When Ba3PdCu [P21/m] is calculated with r²SCAN, the resistivity times mean free path along worst axis is 48.2 ×10⁻¹⁶ Ω m².
We ran r²SCAN+rVV10 on AmTc2O8 (americium technetium oxide) [P-3m1] and found that its resistivity times mean free path along worst axis is 457 ×10⁻¹⁶ Ω m² and its spin polarisation of current is 100 %.
When SrZn5 intermetallic [Pnma] is calculated with r²SCAN, the resistivity times mean free path along worst axis is 20.5 ×10⁻¹⁶ Ω m².
We ran r²SCAN on YNiZn3 [P21/m] and found that its resistivity times mean free path along worst axis is 17.2 ×10⁻¹⁶ Ω m².
When MnCrTe4 (manganese chromium telluride) [P2/m] is calculated with r²SCAN+rVV10, the resistivity times mean free path along worst axis is 61.9 ×10⁻¹⁶ Ω m².
We ran r²SCAN on AgPt(PO4)2 [P-1] and found that its resistivity times mean free path along worst axis is 267 ×10⁻¹⁶ Ω m² and its spin polarisation of current is -100 %.
When Mn5Rh6Al intermetallic [Immm] is calculated with r²SCAN, the resistivity times mean free path along worst axis is 22.9 ×10⁻¹⁶ Ω m².
We ran r²SCAN on Ba2Pd3AgGe4 [P-4m2] and found that its resistivity times mean free path along worst axis is 40.0 ×10⁻¹⁶ Ω m².
When YPt2Si2 (yttrium platinum silicide) [I4/mmm] is calculated with r²SCAN, the resistivity times mean free path along worst axis is 12.6 ×10⁻¹⁶ Ω m².
When Sc3Al intermetallic [P63/mmc] is calculated with r²SCAN, the resistivity times mean free path along worst axis is 24.9 ×10⁻¹⁶ Ω m² and the spin polarisation of current is 12 %.
We ran r²SCAN on CrB4 [Immm] and found that its resistivity times mean free path along worst axis is 98.1 ×10⁻¹⁶ Ω m².
When Pd6Cu5Ge (palladium copper germanide) [Immm] is calculated with r²SCAN, the resistivity times mean free path along worst axis is 16.4 ×10⁻¹⁶ Ω m².